crystal; space group; method; remark; GeO–SnO mixing energy (Pca21 endmembers as reference) [meV/atom]
SnGe3O4; P1; HSE06 hybrid DFT; doubtful: it includes the strain energy of another functional's geometry; -7.657